Formula	Space group	Theory	Remark	Heat of formation [eV/atom]
NbPt₂Ta	C2/m, no. 12	r²SCAN+rVV10	doubtful: it includes the strain energy of another functional's geometry	-0.7
Ba₂PdSr₂	P4/mmm, no. 123	rMS-RPBEl	-	-0.2
N₂OSnTi₄	P-6m2, no. 187	DFT-HSE06	doubtful: it includes the strain energy of another functional's geometry	-1.6
FNPbSnSr₆	F-43m, no. 216	DFT-HSE06	-	-1.2
Cd3Sn2SeTe4	I4mm	r²SCAN+SOC	-	-0.4
YMoSn	P4/nmm	DFT-HSE06	-	-0.3
Mg2SnGeN4	I-4	RPA@r²SCAN	-	-0.6
Li₂STe₃Tl₂	C2, no. 5	DFT-HSE06	doubtful: it includes the strain energy of another functional's geometry	-0.6